First-principles data

HSE06 hybrid DFT predicts that scandium orthotantalate (ScTaO4) (P21/c) has a theoretical bandgap of 4.2 eV.